formula & case & method & remark & change in the cell's outward dipole (at the transition state, from the surface before the step) [e Å] & Hirshfeld charge of the reacting Si atom (at the transition state) [e] & Hirshfeld charge of the reacting Cl atom (at the transition state) [e] & Hirshfeld charge of the reacting As atom (at the transition state) [e] & Hirshfeld charge of the reacting H atom (at the transition state) [e] \\
\hline
chlorine-passivated silicon (110) surface & reaction AsH3(g) + Cl* → AsH2* + HCl(g) (exchange with a surface group; the two bonds swap partners) at a surface Si atom, in-plane supercell area of 1.25 nm² & r2SCAN+rVV10 & includes the strain of a crowded layer & 0.24 & 0.02 & 0.02 & 0.06 & 0.06 \\